PET-OMat-S (machine-learned potential) run on BaScAu (P4/nmm), lutetium incorporated on the scandium sublattice, 1/8 substitution finished: substitution energy E_sub = -0.15 eV
DFT (PBEsol) run on Sr2CaI6, selenium incorporated on the iodine sublattice (next to 2 Ca and 1 Sr) in a sheet, 1/18 substitution finished: electron affinity (EA) = 5.35 eV
rMS-RPBEl run on Zr2Fe8Si3Ge (Amm2) finished: magnetic moment per atom = 0.57 μB/atom
DFT (PBEsol) run on In3AsSb2 (P1), Ge substituting for In (next to 3 As, 2 In and 1 Sb), 1 in 18 finished: lattice parameter a = 4.302 Å, b = 4.322 Å, lattice parameter c = 8.535 Å, avg. dopant–NN distance (6 neighbors) = 2.862 Å, per-atom volume change ΔV/V0 = -0.164 %